First-principles data

[r2SCAN] wolframite-type ScNbO4 (P2/c): average nearest-neighbor distance at the 8-coordinate Sc site = 2.389 Å